Simulation summary

Within N12, ZrAuAl (F-43m) is found to have a Voigt–Reuss–Hill shear modulus of 49.51 GPa, a Hill-averaged Young's modulus of 131.2 GPa, a c11 of 184.3 GPa, a c12 of 94.81 GPa, a c44 of 52.96 GPa and a ν_VRH of 0.325. Sr2Au3Ag (Cm) was studied in MACE-MPA-0 (machine-learned potential), where its Voigt–Reuss–Hill shear modulus equals 16.45 GPa, its Hill-averaged Young's modulus equals 43.72 GPa, its ν_VRH equals 0.329, its longitudinal wave velocity of the polycrystalline aggregate equals 2.619 km/s, its transverse wave speed cT in a polycrystalline solid equals 1.321 km/s and its Debye temperature from elastic wave velocities equals 149.5 K. Within PET-MAD-S 1.6 (machine-learned potential), Sc3Pd2 (P4/mbm) is found to have a Voigt–Reuss–Hill shear modulus of 13.51 GPa, a Hill-averaged Young's modulus of 38.43 GPa, a c11 of 90.40 GPa, a c12 of 86.40 GPa, a c13 of 75.94 GPa and a c33 of 88.98 GPa. FeCoHfSi2 (I-4m2) was studied in PET-OMat-S (machine-learned potential), where its Voigt–Reuss–Hill shear modulus equals 100.0 GPa, its Hill-averaged Young's modulus equals 255.1 GPa, its c11 equals 303.3 GPa, its c12 equals 134.4 GPa, its c13 equals 127.9 GPa and its c33 equals 313.9 GPa. Within PET-MAD-S 1.6 (machine-learned potential), Ba3SrTa4Ir4 (I4mm) is found to have a Voigt–Reuss–Hill shear modulus of 28.00 GPa, a Hill-averaged Young's modulus of 69.02 GPa, a maximum zone-centre vibrational frequency of the computational cell of 219.2 1/cm, an energy of mixing ΔE_mix (reference states: SrTaIr and BaTaIr, both in space group P4/nmm) of 4.726 meV per atom, a ν_VRH of 0.232 and a longitudinal wave velocity of the polycrystalline aggregate of 2.861 km/s. Y2NBi (P4/nmm) was studied in MACE-MPA-0 (machine-learned potential), where its Voigt–Reuss–Hill shear modulus equals 32.51 GPa, its Hill-averaged Young's modulus equals 85.59 GPa, its c11 equals 126.0 GPa, its c12 equals 103.6 GPa, its c13 equals 27.03 GPa and its c33 equals 140.9 GPa. Within PET-OMAD-S (machine-learned potential), Zr3Pt3AlGa2 (Amm2) is found to have a Voigt–Reuss–Hill shear modulus of 57.02 GPa, a Hill-averaged Young's modulus of 152.3 GPa, a maximum zone-centre vibrational frequency of the computational cell of 311.3 1/cm, a ν_VRH of 0.336, a longitudinal wave velocity of the polycrystalline aggregate of 4.591 km/s and a transverse wave speed cT in a polycrystalline solid of 2.283 km/s. Within SevenNet-0+D3(BJ) (machine-learned potential), Sn2PtS6 (C2/m) is found to have a Voigt–Reuss–Hill shear modulus of 15.76 GPa, a Hill-averaged Young's modulus of 40.91 GPa and a ν_VRH of 0.297. Within PET-OMat-S (machine-learned potential), Cs3KHf4Te8 (R3m) is found to have a Voigt–Reuss–Hill shear modulus of 17.09 GPa, a Hill-averaged Young's modulus of 43.31 GPa, a c11 of 49.84 GPa, a c12 of 17.77 GPa, a c13 of 21.60 GPa and a c33 of 59.38 GPa. Within SevenNet-0 (machine-learned potential), CaAgCu4 (I-4m2) is found to have a Voigt–Reuss–Hill shear modulus of 31.59 GPa, a Hill-averaged Young's modulus of 85.43 GPa, a c11 of 132.2 GPa, a c12 of 78.45 GPa, a c44 of 35.20 GPa and a ν_VRH of 0.352. TiNb2C (P6_3/mmc) was studied in SevenNet-0 (machine-learned potential), where its Voigt–Reuss–Hill shear modulus equals 40.39 GPa, its Hill-averaged Young's modulus equals 112.5 GPa, its c11 equals 264.4 GPa, its c12 equals 149.4 GPa, its c13 equals 131.1 GPa and its c33 equals 228.5 GPa. Within GAM, ordered In0.25Ga0.75Se (Pm-3m) (remark: doubtful) is found to have a Voigt–Reuss–Hill shear modulus of 7.53 GPa, a Hill-averaged Young's modulus of 21.21 GPa, an energy of mixing ΔE_mix (reference states: InSe and GaSe, both in space group Fm-3m) of 6.759 meV per atom and a ν_VRH of 0.408.